{"formula": "SnSiGe₂", "sg": "C2/m, monoclinic", "case": "(100) surface plane, 6.8 Å thick hydrogen-passivated film", "xc": "LDA", "E_vac − E_VBM [eV]": 4.5}